| formula | symmetry | functional | result |
|---|---|---|---|
| KSbSe2 | C2/c | r²SCAN+rVV10 | density 4.12 g/cm³; energy above competing phases -15 meV/atom; cohesive energy 3.09 eV/atom |
| Li2GeF6 (lithium hexafluorogermanate) | P321 | DFT-r2SCAN | net moment 0.0 μB per atom |